Computed values

Task: estimate the r2SCAN result for Y2GeO5 (space group Pnma).
Answer: wavenumber of the highest-lying longitudinal polar phonon 839 cm-1

Q: What does r²SCAN+rVV10 give for La<sub>2</sub>S<sub>3</sub> (space group Pnma, No. 62) (remark: without LO-TO splitting)?
A: The top zone-centre optical mode is 312 cm-1.